DFT results

surface reaction SiCl$_{4}$_ad → SiCl$_{3}$_ad + Cl_ad on Si-terminated NbSi$_{2}$(10$\bar{1}$2) in the presence of 6.5 coadsorbed Br per nm², supercell area of 1.53 nm² by harmonic transition-state theory on r2SCAN+rVV10//rev-vdW-DF2 (remark: the same calculation in rev-vdW-DF2 missed its lab check on clean surfaces' barriers; the surface itself rearranges; the layer rearranges into a higher form than its reference, and a lower one may exist; DFT didn't follow the whole path; may be too fast, as any rise to the separated fragments isn't counted) -> log10(k$_{f}$/s⁻¹) at 200 °C -21.2, log10(k$_{f}$/s⁻¹) at 300 °C -15.4, log10(k$_{f}$/s⁻¹) at 400 °C -11.3, log10 of the reactive uptake coefficient at 300 °C, excluding site blocking by the layer -28.2
N1 V1 in P$\bar{6}$m2, Pd on the N site by PBEsol on r2SCAN geometries (remark: not checked against measurements) -> dissolution energy of Pd with bulk Pd and N$_{2}$ as reference states 10.00 eV
bixbyite In2O3 in Ia-3, Ga on In's site next to Mo on In's site, charge +1, spin 1, on the In site with 6 O at a mean 2.18 Å and the In site with 6 O at a mean 2.19 Å, about C1 symmetry, nucleus: Ga with 6 O at 2.00 to 2.24 Å, part of the defect, 3.35 Å from the atom with the most spin by r2SCAN on HSE06 geometries -> ⁶⁹Ga nuclear quadrupole coupling eQV_zz/h 17.7 MHz, local spin population from Voronoi analysis 0.012 electrons
COOH adsorbed on Ir(211) with a precoverage of 9.1 CO nm⁻², supercell area of 1.09 nm² by r2SCAN+rVV10//rev-vdW-DF2 (remark: the same calculation in rev-vdW-DF2 missed its lab check on clean surfaces) -> formation energy relative to H$_{2}$O(g), CH$_{4}$(g) and H$_{2}$(g) 1.42 eV, change in E$_{ads}$ with respect to the pristine surface (positive = less strongly bound) 0.76 eV
the reaction AlH(CH3)2* → AlH(CH3)* + CH3* on Al/Rh-terminated RhAl(110) precovered with 7.9 CH3 per nm², 1.01 nm² cell by rev-vdW-DF2 (remark: this method missed its lab check on clean surfaces' barriers; the surface itself rearranges; the layer rearranges into a higher form than its reference, and a lower one may exist) -> activation energy from the adsorbed reactant 1.29 eV, reverse E$_{a}$ relative to isolated adsorbed products 1.05 eV, transition-state energy referenced to the vapour-phase reactant 0.79 eV
Hf1 O4 Zr1 in Pc, W on the Hf site complexed with a H interstitial defect, polar orthorhombic phase, Hf and Zr in alternate (001) planes, charge -2, C1 symmetry, local vibrational mode: the highest of 3, mainly a stretch of W-H by HSE06 at r2SCAN's lattice -> harmonic frequency ω 1956 cm⁻¹
elementary step RuCl4* + Si* ⟶ RuCl3* + SiCl* on Si-precovered Ru(0001) at 11.8 Si per nm², supercell area of 1.02 nm² by harmonic transition-state theory on r2SCAN+rVV10//rev-vdW-DF2 (remark: the same calculation in rev-vdW-DF2 missed its lab check on clean surfaces' barriers; it may split as it lands; the layer has a lower arrangement that the search missed; the barrier may be too high, as the path starts above the reactants' lowest state; the surface itself rearranges; a lower path, on which other bonds change too, may exist; only an estimate, as no saddle converged; may be too fast, as any rise to the separated fragments isn't counted) -> log10 of the forward rate constant in site⁻¹ s⁻¹ at 200 °C and unit coverages -5.8, log10 of the forward rate constant in site⁻¹ s⁻¹ at 300 °C and unit coverages -2.4, log10 of the forward rate constant in site⁻¹ s⁻¹ at 400 °C and unit coverages 0.0
wet-etch step in which HF in water breaks the Y-O bond of the Y$_{2}$O$_{3}$ cluster model Y(OH)$_{2}$(H$_{2}$O)-OY(OH)$_{2}$(H$_{2}$O), 3 additional explicit H₂O, etchant at 1 mol L⁻¹, path starting with binding of the new group at the metal center by LC-ωPBE-D3(BJ)/SMD//B3LYP-D4 (remark: this method missed its lab check; the metal has fewer neighbors than in many solids, so may react far more easily than its film; the metal may hold too few waters; ωB97M-V's barriers on metals are below measured ones; forms with a further bridge, which can be much lower, were left out) -> activation free energy at 25 °C (largest rise from the reactants or any earlier minimum) 39.2 kJ/mol, decadic logarithm of the Eyring–Polanyi rate per bond in s⁻¹ at 25 °C with etchant at 1 mol dm⁻³ 5.9